{"compound": "amorphous Ga2O3", "system": "O atom (bonded to 3 Ga; 2.65 Å from the defect) at an O vacancy with one H 2.3 Å away (charge -1; as H on metal; the missing O was bonded to 3 Ga; the metals nearest to the vacant site are Ga at 1.0 Å, Ga at 1.7 Å, Ga at 3.0 Å, Ga at 3.5 Å and Ga at 3.6 Å)", "method": "r²SCAN", "remark": "such values missed their lab check; a learned potential made the glass; metals trap two of the electrons; includes a lasting rearrangement of the glass", "¹⁷O C_Q [MHz]": 6.18, "ηQ": 0.21}
{"compound": "dissociation of adsorbed WOF4 into adsorbed WF4 and O on I-covered, Si-terminated tetragonal WSi2(112) (5.6 I nm⁻²)", "system": "slab cell with a surface area of 1.24 nm²", "method": "r²SCAN+rVV10//rev-vdW-DF2", "remark": "the same calculation in rev-vdW-DF2 missed its lab check on clean surfaces' barriers; the layer has a lower arrangement that the search missed; the surface itself rearranges; the layer rearranges into a higher form than its reference, and a lower one may exist; may include a further rebuilding of the surface; DFT didn't follow the whole path; it binds differently on the clean surface; the clean surface's value is doubtful", "ETS(covered) − ETS(clean), both relative to the gas phase [eV]": 1.30}
{"compound": "amorphous In-Ga oxide (In:Ga = 1:2)", "system": "In atom (bonded to 5 O at 2.11 to 2.34 Å), defect-free, quenched sample 6", "method": "r²SCAN", "remark": "such values missed their lab check, which had only other elements; a learned potential made the glass", "indium-115 quadrupolar coupling C_Q [MHz]": 224, "ηQ": 0.86}
{"compound": "HfS2 (hafnium sulfide)", "space_group": "P-3m1", "system": "1T, tension along [10-10], other stresses relaxed", "method": "r²SCAN+rVV10", "remark": "past the first instability in r2SCAN+rVV10", "strain energy at 15% tensile strain [meV atom⁻¹]": 181.9, "strain energy at 17.5% tensile strain [meV atom⁻¹]": 235.8, "strain energy at 20% tensile strain [meV atom⁻¹]": 292.3, "strain energy at 22.5% tensile strain [meV atom⁻¹]": 349.8, "strain energy at 25% tensile strain [meV atom⁻¹]": 406.9, "strain energy at 27.5% tensile strain [meV atom⁻¹]": 462.3}
{"compound": "TaSi2 (tantalum silicide)", "space_group": "P6_222", "system": "freestanding 0.22 nm thick membrane with (0001) surface orientation, made, 1 monolayer", "method": "PBEsol on rescaled r²SCAN geometries", "remark": "the relaxation wasn't fully converged", "density of states at the Fermi level [states/(eV atom)]": 2.15}
{"compound": "amorphous Ga-Zn mixed oxide with a molar Ga-to-Zn ratio of 1:5", "system": "Ga atom (bonded to 4 O; 3.65 Å from the defect) at interstitial H (charge -1; as H on metal; nearest metals Zn at 1.6 Å, Zn at 1.8 Å, Zn at 3.1 Å, Zn at 3.2 Å and Ga at 3.3 Å)", "method": "LAK on r²SCAN geometries", "remark": "such values missed their lab check; a learned potential made the glass; usually not the lowest form at this charge", "⁷¹Ga quadrupolar coupling constant C_Q [MHz]": 11.3}
{"compound": "2H-AlN", "system": "antimony substitutional on nitrogen (Sb_N), charge +1, spin 1/2, about C3v symmetry, nucleus: Al with 4 N at 1.88 to 1.90 Å, 3.56 Å from the atom with the most spin, mean of 6 alike", "method": "HSE06", "remark": "the isotropic part lacks core polarization", "a_iso(²⁷Al) [MHz]": -2.33, "b(²⁷Al) = (A∥ − A_iso)/2 [MHz]": 0.27}
{"compound": "clean (111) surface of gold", "system": "etch step SF6(g) → F (on 2 Au) + SF5 (on 2 Au), where the SF5 is held only through its F, with no bond from its S to the surface (SF6 breaking its S-F bond), 1.16 nm² slab cell", "method": "r²SCAN+rVV10", "zero-point energy contribution to the adsorption energy prior to reaction [eV]": 0, "zero-point energy correction to the reaction energy, from separated reactants to product [eV]": -0.18}